Calculations on Mn2GeO4 (Pbam) with rigid-ion Morse (force field) (remark: not the ground state) yield a volume of 11 A^3/atom.
With HSE, we obtain for a sheet of GaInSeTe (remark: doubtful) an E_vac − E_VBM of 5.4 eV.